First-principles data

* Na2Au2SeTe in P4mm: DFT (LDA) calculated density 8.195 g/cm^3, average nearest-neighbour interatomic distance 2.865 Å, cell parameter a 4.280 Å, c 7.152 Å, average nearest-neighbor distance at the 12-coordinate Au site 2.995 Å